Computed values

## GaAs (space group P6<sub>3</sub>/mmc)
rSCAN results
average DOS within approximately ±0.2 eV of the Fermi level: 0.397 states/eV per atom
relative energy vs. the sphalerite-type polymorph: 456.3 meV per atom

## MoS<sub>2</sub>, two-dimensional crystal, +1.6% uniaxial strain in its plane, at right angles to a shortest lattice vector
HSE06 hybrid DFT results
E<sub>vac</sub> − E<sub>CBM</sub>: 4.30 eV